Ta2CrB2(201) slab (space group #127), NM calculation
functional: PBEsol
surface energy: 3.6 J/m²

TiV5(001) slab (space group #12)
functional: r²SCAN
surface energy: 2.4 J/m²

BaInAlTe4 (space group #125)
functional: r2SCAN+rVV10
volume: 37 Å³ per atom

Hf3GeO8 (space group I-42m)
functional: r2SCAN+rVV10, harmonic
lowest optical phonon at Γ (negative if imaginary) by r2SCAN: 93 cm⁻¹
highest phonon at Γ without the LO shift by r2SCAN: 776 cm⁻¹
lowest phonon among the waves that double the cell (negative if imaginary) by r2SCAN: 32 cm⁻¹
most imaginary phonon (negative, or 0 if there is none) by r2SCAN: 0 cm⁻¹
top of the phonon spectrum by r2SCAN: 810 cm⁻¹
mean phonon frequency by r2SCAN: 390 cm⁻¹